DFT results

Compound & Case & Functional & Remark & Cl–Hf(surf) bond length [Å] & z coordinate relative to the highest non-hydrogen atom of the slab without adsorbate [Å] \\
\hline
a-HfO2 (6.7 F/nm²) & Cl atom (bonded to Hf of the surface) of reacted HCl (split into Cl (on Hf) and H (on O)), θ = 0.84 nm⁻² & r²SCAN+rVV10 & one small patch, and a learned potential made the glass; the surface is metastable, as it has a lower form; other products may be lower & 2.44 & -1.2 \\